Simulation summary

Formula & Space group & System & Method & Net spin moment of the cell [μB] & Largest spin moment on one atom [μB] \\
\hline
Rb$_2$PdF$_2$Cl$_2$ & Cmmm, #65 & Cl$_\text{i}^{0}$ defect, 28-atom cell & PBEsol & 1 & 0.233 \\